First-principles data

| Compound | Symmetry | System | Method | Remark | Result |
|---|---|---|---|---|---|
| SiO2 film on the Si(001) substrate in model 2 | - | O atom (bonded to 2 Si at 1.63 to 1.65 Å with an angle of 143°; 4.8 Å from the defect's centre; 0.6 Å into the amorphous SiO2 from the interface) at a regular Si-Si bond with added S (charge 0; 1.6 Å into the Si from the interface) in a stack | HSE06 | one small model of the interface; the passivant doesn't stay bonded at the defect; the named bond stays whole, and another breaks | ground-state intrinsic atomic orbital (IAO) charge on the oxygen atom -0.90 e |
| beta-Si3N4 | P63/m | interstitial H, charge -1, no free-carrier scattering, 1e20 defects/cm³ | PBEsol (partly with r2SCAN force constants) + T-matrix and Boltzmann transport | the same calculation in r2SCAN missed its lab check on dopants that give free carriers; the defect's scattering is probably a little low; this method makes the pure crystal's conductivity far too high | average inverse relaxation time for phonon-defect scattering at 2 THz (force-constant change ΔK only) 0.45 ns⁻¹; average inverse relaxation time for phonon-defect scattering at 3 THz (force-constant change ΔK only) 3.5 ns⁻¹; average inverse relaxation time for phonon-defect scattering at 4 THz (force-constant change ΔK only) 5.6 ns⁻¹; average inverse relaxation time for phonon-defect scattering at 6 THz (force-constant change ΔK only) 40 ns⁻¹; average inverse relaxation time for phonon-defect scattering at 8 THz (force-constant change ΔK only) 74 ns⁻¹; average inverse relaxation time for phonon-defect scattering at 12 THz (force-constant change ΔK only) 75 ns⁻¹ |
| loss of one H atom from adsorbed C2H5 to the surface, forming CH3CH* and H*, on Si-terminated WSi2(112) in the tetragonal phase | - | - | optB88-vdW//rev-vdW-DF2 | not checked against measurements; the surface itself rearranges | reaction energy E_rxn, non-interacting separate adsorbates 0.40 eV |
| AsCl3 adsorbed on the clean Cu(111) surface | - | adsorbed without dissociation, 1.14/nm² | r2SCAN+rVV10 | at best metastable, as a reacted form is lower in r2SCAN+rVV10 | total Bader charge summed over the adsorbate atoms, net of nuclear charge -0.20 e; ΔΦ_ads 0.21 eV |
| SiClF3* → SiClF2* + F* on the Si-terminated C54-TiSi2(111) surface | - | - | r2SCAN+rVV10//rev-vdW-DF2 | not checked against measurements | reaction energy E_rxn, non-interacting separate adsorbates -0.06 eV |
| O interstitial in amorphous InGaZnO4 (cooling rate 270 K/ps) | - | incorporated as peroxide when the defect charge is 0, one O forming bonds of 1.91 and 1.98 Å to Zn, the other of 1.91 Å to Ga and 2.16 Å to Zn | r2SCAN | a learned potential made the glass; not checked against measurements, and a related check on crystals missed; the RPA puts such levels lower in energy; one site in one model | E_CBM - E(0/2-) 0.93 eV |
| monoclinic HfO2 (-111), hydroxylated to 2.3 terminal and 2.3 bridging OH per nm², with 0.8 HF adsorbed per nm² | - | A = 1.31 nm² per surface cell | r2SCAN+rVV10 | - | broken backbonds per supercell 0.0 |
| amorphous indium zinc oxide with an atomic In:Zn ratio of 1:1 | - | Zn atom (neighbours O at 1.93, 1.97 and 2.20 Å; H at 1.59 Å; nearest metal Zn at 2.78 Å; 1.59 Å from the defect) at an O vacancy holding one H (charge -1; as H on metal; the missing O was bonded to 2 In and 1 Zn; nearest metals In at 1.6 Å, In at 1.8 Å, Zn at 2.3 Å, In at 3.2 Å and In at 3.3 Å) | LAK on r2SCAN geometries | such values missed their lab check; a learned potential made the glass; the structure isn't a minimum in HSE06; it may ionize in a larger cell; metals trap two of the electrons, and in HSE06 such forms are almost never as stable as charge +1 | C_Q(⁶⁷Zn) 34.0 MHz; EFG asymmetry parameter η 0.48 |
| Co grown pseudomorphically on Al(111) | - | 1 atomic layer | r2SCAN+rVV10 | - | electronic work function (EWF) 4.52 eV; nearest-neighbour distance between first-layer atoms and substrate Al atoms 2.42 Å; absolute Hirshfeld spin moment per atom of the top layer 1.56 μB; d-band centre of the outermost atomic layer, referenced to the Fermi energy -1.20 eV |
| amorphous 10:1:1 indium-gallium-zinc oxide | - | In atom (bonded to 6 O at 2.14 to 2.36 Å), quenched, defect-free, sample ID 3 | LAK on r2SCAN geometries | such values missed their lab check, which had only other elements; a learned potential made the glass | indium-115 quadrupolar coupling C_Q -153 MHz |
| adsorbate-free (111) surface of CoSi2 with Si/Co/Si as its top three atomic layers | - | W atom (in Cl2W; bonded to 2 Cl, and to 4 Si and 3 Co of the surface) of reacted WCl5 (split into Cl2W (on Co and Si), 2 × Cl (on Si) and Cl (on Co and Si)), adsorbed at a surface density of 0.91 × 10¹⁴ per cm² | r2SCAN+rVV10 | other products may be lower | Δz above the uppermost heavy atom of the adsorbate-free surface 1.0 Å |
| reaction CHCHC* + O* → CCHC* + OH* on the Ru(0001) surface | - | - | rev-vdW-DF2 | this method missed its lab check | activation energy relative to the separately adsorbed reactants 1.75 eV |
| polar orthorhombic (Pca21) ZrO2 with Fe on 12.5% of the cation sites and compensating vacancies on 3.12% of the O sites | - | stress-free, one quasi-random Zr28Fe4O62 cell | r2SCAN+rVV10 | - | cell volume per cation 33.70 Å3; ⟨δ_polar⟩ of the anions from fluorite sites 0.247 Å; net spin magnetic moment of the simulation cell, parallel initial spins 20 μB |
| loss of neutral OH from gas-phase Zr(OH)⁻ to give Zr⁻ | - | - | ωB97M-V//ωB97X-D3(BJ) | not checked against measurements; an atom's spin-orbit lowering may be too small | 0 K dissociation energy 5.33 eV |
| post-reaction complex for the gas-phase ligand metathesis WOCl4 + Al(CH3)3 → WO(CH3)Cl3 + Al(CH3)2Cl | - | multiplicity = 1 | ωB97X-D3(BJ) | - | Al–Cl distance (bond formed in the reaction) 2.25 Å; Al–Cl Mayer BO (bond made in the reaction) 0.69 |
| diamond cubic Si | Fd-3m | C on Si's site next to interstitial C, charge -1, spin 1/2, about C2v symmetry, nucleus: Si with 4 Si at 2.34 to 2.36 Å, 3.43 Å from the atom with the most spin, mean of 4 alike | HSE06 | the isotropic part lacks core polarization | ²⁹Si HFC Axx (principal value of smallest magnitude) -29.1 MHz; ²⁹Si hyperfine parameter A2 (principal values ordered by magnitude) -29.8 MHz; ²⁹Si A-tensor eigenvalue of greatest magnitude -38.9 MHz |